{"formula": "single gas-phase pair of neutral Li and Na atoms", "case": "lowest-energy state found, with respect to the isolated atoms", "xc": "scalar-relativistic LDA", "remark": "not checked against measurements", "pair interaction energy at an interatomic distance of 0.25 Å [eV]": 532.0, "pair interaction energy at an interatomic distance of 0.3 Å [eV]": 366.2, "pair interaction energy at an interatomic distance of 0.35 Å [eV]": 267.9, "pair interaction energy at an interatomic distance of 0.4 Å [eV]": 205.8, "pair interaction energy at an interatomic distance of 0.45 Å [eV]": 161.8, "pair interaction energy at an interatomic distance of 0.5 Å [eV]": 127.0}
{"formula": "single gas-phase pair of neutral K and Tc atoms", "case": "lowest-energy state found, with respect to the isolated atoms", "xc": "scalar-relativistic LDA", "remark": "not checked against measurements", "pair interaction energy at an interatomic distance of 2 Å [eV]": 0.278, "pair interaction energy at an interatomic distance of 2.2 Å [eV]": -0.313, "pair interaction energy at an interatomic distance of 2.4 Å [eV]": -0.778, "pair interaction energy at an interatomic distance of 2.6 Å [eV]": -1.102}
{"formula": "single gas-phase pair of neutral Co and Zn atoms", "case": "lowest-energy state found, with respect to the isolated atoms", "xc": "scalar-relativistic PBE0", "remark": "not checked against measurements", "pair interaction energy at an interatomic distance of 0.6 Å [eV]": 664.5, "pair interaction energy at an interatomic distance of 0.7 Å [eV]": 389.6, "pair interaction energy at an interatomic distance of 0.8 Å [eV]": 238.1, "pair interaction energy at an interatomic distance of 0.9 Å [eV]": 145.2, "pair interaction energy at an interatomic distance of 1 Å [eV]": 89.08, "pair interaction energy at an interatomic distance of 1.1 Å [eV]": 55.61}
{"formula": "an isolated pair of neutral Ni and Tl atoms", "case": "lowest electronic state found, relative to the separate atoms", "xc": "scalar-relativistic PBE0", "remark": "not checked against measurements", "pair interaction energy at an interatomic distance of 0.35 Å [eV]": 7987.3, "pair interaction energy at an interatomic distance of 0.4 Å [eV]": 5453.4, "pair interaction energy at an interatomic distance of 0.45 Å [eV]": 3852.9, "pair interaction energy at an interatomic distance of 0.5 Å [eV]": 2778.0, "pair interaction energy at an interatomic distance of 0.6 Å [eV]": 1470.6, "pair interaction energy at an interatomic distance of 0.7 Å [eV]": 814.3}
{"formula": "an isolated pair of neutral Ru and La atoms", "case": "lowest electronic state found, relative to the separate atoms", "xc": "scalar-relativistic ωB97M-V", "remark": "not checked against measurements", "pair interaction energy at an interatomic distance of 0.8 Å [eV]": 658.2, "pair interaction energy at an interatomic distance of 0.9 Å [eV]": 411.7, "pair interaction energy at an interatomic distance of 1 Å [eV]": 253.3, "pair interaction energy at an interatomic distance of 1.1 Å [eV]": 153.5, "pair interaction energy at an interatomic distance of 1.2 Å [eV]": 91.62, "pair interaction energy at an interatomic distance of 1.3 Å [eV]": 53.40}
{"formula": "single gas-phase pair of neutral Y and Sn atoms", "case": "lowest-energy state found, with respect to the isolated atoms", "xc": "scalar-relativistic Hartree-Fock", "remark": "not checked against measurements", "pair interaction energy at an interatomic distance of 1.3 Å [eV]": 76.19, "pair interaction energy at an interatomic distance of 1.4 Å [eV]": 53.19, "pair interaction energy at an interatomic distance of 1.5 Å [eV]": 36.93, "pair interaction energy at an interatomic distance of 1.6 Å [eV]": 25.66, "pair interaction energy at an interatomic distance of 1.8 Å [eV]": 12.38, "pair interaction energy at an interatomic distance of 2 Å [eV]": 5.895}
{"formula": "single gas-phase pair of neutral N and Ca atoms", "case": "lowest-energy state found, with respect to the isolated atoms", "xc": "scalar-relativistic r2SCAN", "remark": "not checked against measurements", "pair interaction energy at an interatomic distance of 0.9 Å [eV]": 39.01, "pair interaction energy at an interatomic distance of 1 Å [eV]": 22.29, "pair interaction energy at an interatomic distance of 1.1 Å [eV]": 12.80, "pair interaction energy at an interatomic distance of 1.2 Å [eV]": 7.286, "pair interaction energy at an interatomic distance of 1.3 Å [eV]": 3.864, "pair interaction energy at an interatomic distance of 1.4 Å [eV]": 1.577}
{"formula": "single gas-phase pair of neutral Al and P atoms", "case": "lowest-energy state found, with respect to the isolated atoms", "xc": "scalar-relativistic Hartree-Fock", "remark": "not checked against measurements", "pair interaction energy at an interatomic distance of 0.9 Å [eV]": 78.74, "pair interaction energy at an interatomic distance of 1 Å [eV]": 54.26, "pair interaction energy at an interatomic distance of 1.1 Å [eV]": 38.11, "pair interaction energy at an interatomic distance of 1.2 Å [eV]": 26.76, "pair interaction energy at an interatomic distance of 1.3 Å [eV]": 18.46, "pair interaction energy at an interatomic distance of 1.4 Å [eV]": 12.34}
{"formula": "single gas-phase pair of neutral He and Te atoms", "case": "lowest-energy state found, with respect to the isolated atoms", "xc": "scalar-relativistic LDA", "remark": "not checked against measurements", "pair interaction energy at an interatomic distance of 1.4 Å [eV]": 3.288, "pair interaction energy at an interatomic distance of 1.5 Å [eV]": 2.197, "pair interaction energy at an interatomic distance of 1.6 Å [eV]": 1.558, "pair interaction energy at an interatomic distance of 1.8 Å [eV]": 1.002, "pair interaction energy at an interatomic distance of 2 Å [eV]": 0.853, "pair interaction energy at an interatomic distance of 2.2 Å [eV]": 0.407}
{"formula": "single gas-phase pair of neutral Lu and Bi atoms", "case": "lowest-energy state found, with respect to the isolated atoms", "xc": "scalar-relativistic Hartree-Fock", "remark": "not checked against measurements; lacks spin-orbit coupling, which matters here", "pair interaction energy at an interatomic distance of 1.2 Å [eV]": 150.0, "pair interaction energy at an interatomic distance of 1.3 Å [eV]": 101.6, "pair interaction energy at an interatomic distance of 1.4 Å [eV]": 69.51, "pair interaction energy at an interatomic distance of 1.5 Å [eV]": 47.89, "pair interaction energy at an interatomic distance of 1.6 Å [eV]": 33.02, "pair interaction energy at an interatomic distance of 1.8 Å [eV]": 15.79}
{"formula": "an isolated pair of neutral Be and Ga atoms", "case": "lowest electronic state found, relative to the separate atoms", "xc": "scalar-relativistic CCSD(T)", "remark": "not checked against measurements", "pair interaction energy at an interatomic distance of 0.8 Å [eV]": 59.78, "pair interaction energy at an interatomic distance of 0.9 Å [eV]": 39.15, "pair interaction energy at an interatomic distance of 1 Å [eV]": 26.63, "pair interaction energy at an interatomic distance of 1.1 Å [eV]": 18.48, "pair interaction energy at an interatomic distance of 1.2 Å [eV]": 12.88, "pair interaction energy at an interatomic distance of 1.3 Å [eV]": 8.925}
{"formula": "single gas-phase pair of neutral Te and Xe atoms", "case": "lowest-energy state found, with respect to the isolated atoms", "xc": "scalar-relativistic r2SCAN", "remark": "not checked against measurements", "pair interaction energy at an interatomic distance of 1.4 Å [eV]": 75.56, "pair interaction energy at an interatomic distance of 1.5 Å [eV]": 53.30, "pair interaction energy at an interatomic distance of 1.6 Å [eV]": 37.44, "pair interaction energy at an interatomic distance of 1.8 Å [eV]": 18.07, "pair interaction energy at an interatomic distance of 2 Å [eV]": 8.466, "pair interaction energy at an interatomic distance of 2.2 Å [eV]": 3.901}
{"formula": "an isolated pair of neutral S and Sn atoms", "case": "lowest electronic state found, relative to the separate atoms", "xc": "scalar-relativistic MP2", "remark": "not checked against measurements", "pair interaction energy at an interatomic distance of 0.6 Å [eV]": 865.1, "pair interaction energy at an interatomic distance of 0.7 Å [eV]": 519.1, "pair interaction energy at an interatomic distance of 0.8 Å [eV]": 311.7, "pair interaction energy at an interatomic distance of 0.9 Å [eV]": 193.1, "pair interaction energy at an interatomic distance of 1 Å [eV]": 123.8, "pair interaction energy at an interatomic distance of 1.1 Å [eV]": 81.28}
{"formula": "single gas-phase pair of neutral H and Sb atoms", "case": "lowest-energy state found, with respect to the isolated atoms", "xc": "scalar-relativistic r2SCAN", "remark": "not checked against measurements", "pair interaction energy at an interatomic distance of 0.6 Å [eV]": 70.81, "pair interaction energy at an interatomic distance of 0.7 Å [eV]": 43.48, "pair interaction energy at an interatomic distance of 0.8 Å [eV]": 26.84, "pair interaction energy at an interatomic distance of 0.9 Å [eV]": 16.13, "pair interaction energy at an interatomic distance of 1 Å [eV]": 9.093, "pair interaction energy at an interatomic distance of 1.1 Å [eV]": 4.484}
{"formula": "single gas-phase pair of neutral Sb and Lu atoms", "case": "lowest-energy state found, with respect to the isolated atoms", "xc": "scalar-relativistic Hartree-Fock", "remark": "not checked against measurements", "pair interaction energy at an interatomic distance of 0.9 Å [eV]": 438.7, "pair interaction energy at an interatomic distance of 1 Å [eV]": 281.0, "pair interaction energy at an interatomic distance of 1.1 Å [eV]": 185.7, "pair interaction energy at an interatomic distance of 1.2 Å [eV]": 124.5, "pair interaction energy at an interatomic distance of 1.3 Å [eV]": 84.15, "pair interaction energy at an interatomic distance of 1.4 Å [eV]": 57.36}
{"formula": "an isolated pair of neutral Ar and Tl atoms", "case": "lowest electronic state found, relative to the separate atoms", "xc": "scalar-relativistic LDA", "remark": "not checked against measurements; lacks spin-orbit coupling, which matters here", "pair interaction energy at an interatomic distance of 1.6 Å [eV]": 17.22, "pair interaction energy at an interatomic distance of 1.8 Å [eV]": 8.268, "pair interaction energy at an interatomic distance of 2 Å [eV]": 3.917, "pair interaction energy at an interatomic distance of 2.2 Å [eV]": 1.775, "pair interaction energy at an interatomic distance of 2.4 Å [eV]": 0.726, "pair interaction energy at an interatomic distance of 2.6 Å [eV]": 0.228}